- monoclinic NaLiGe2Ta2O10 (#5): PBE0 (remark: doubtful: it includes the strain energy of another functional's geometry) ΔE_mix vs. C2/c NaGeTaO5 and C2/c LiGeTaO5 22.51 meV per atom